{"compound": "P-3m1 PdTe2(0001)/I-4 Ni3P(110) interface", "method": "r2SCAN+rVV10", "work of separation W_sep [J/m2]": 1.42, "d_min (film–substrate) [Å]": 2.46, "contact potential difference (CPD) [eV]": -0.00575}
{"compound": "Fm-3m Al(111)/Pm-3m TaIr3(111) interface", "method": "r2SCAN+rVV10", "work of separation W_sep [J/m2]": 5.00, "d_min (film–substrate) [Å]": 2.54, "contact potential difference (CPD) [eV]": -1.39}